Simulation summary

crystal; symmetry; theory; magnetic moment per atom [μB/atom]
Ba4P; Fdd2, orthorhombic; r2SCAN+rVV10; 0.18